- amorphous InGaZnO<sub>4</sub> (a-InGaZnO<sub>4</sub>), O atom (neighbours Ga at 1.92 Å (which has 6 O), In at 2.10 Å (6 O), In at 2.12 Å (6 O)), no defects, quench #6, broadening = 1 eV, energy calibrated to expt. ZnO peak: r2SCAN with a full core hole (remark: such values missed their lab check; a learned potential made the glass) onset of the O K-edge absorption (where the cross-section reaches 0.25 Mb) 531.74 eV, centroid of the O K-edge absorption (over 528 to 548 eV) 538.43 eV, peak energy of the O K-edge absorption (1st of 3 peaks) 533.5 eV, peak energy of the O K-edge absorption (2nd of 3 peaks) 535.6 eV, peak energy of the O K-edge absorption (3rd of 3 peaks) 538.5 eV